First-principles data

We ran r2SCAN+rVV10 on AuCuCs$_4$As$_2$ [#12] and found that its mean electron effective mass is 0.41 m_e.
We ran r2SCAN+U+rVV10 on TiGaCs$_2$Cl$_6$ [#71] and found that its mean electron effective mass is 35.00 m_e.
We ran r2SCAN on Pu$_3$KCs$_4$O$_{12}$ [#71] and found that its mean electron effective mass is 2.90 m_e.
When Ta$_3$SeI$_7$ [#186] is calculated with r2SCAN+rVV10, the mean electron effective mass is 1.20 m_e.
When IrRh$_3$Na$_4$S$_8$ [#166] is calculated with r2SCAN, the mean electron effective mass is 0.47 m_e.
We ran r2SCAN on CeSrCs$_2$O$_4$ [#10] and found that its mean electron effective mass is 33.00 m_e.
When FeCsBr$_4$ [#62] is calculated with r2SCAN+U+rVV10, the mean electron effective mass is 6.40 m_e.
When UTl$_2$S$_2$F$_2$ [#12] is calculated with r2SCAN+rVV10, the mean electron effective mass is 0.68 m_e.
When NpNaS$_2$ [#141] is calculated with r2SCAN, the mean electron effective mass is 0.35 m_e.
We ran r2SCAN+rVV10 on KTlPdBr4 [Pmmm] and found that its mean electron effective mass is 0.77 m_e.
When NiTa$_2$S$_5$ [#63] is calculated with HSE06+SOC, the mean electron effective mass is 0.86 m_e.
We ran r2SCAN on Ag$_2$CO$_3$ [#15] and found that its mean electron effective mass is 0.53 m_e.